Calculated properties

Q: What does WC give for hexagonal WSi2 (space group P6222) (remark: doubtful: it includes the strain energy of another functional's geometry)?
A: The relative energy E$_{rel}$ vs. the MoSi$_{2}$-type polymorph is 67.84 meV/atom.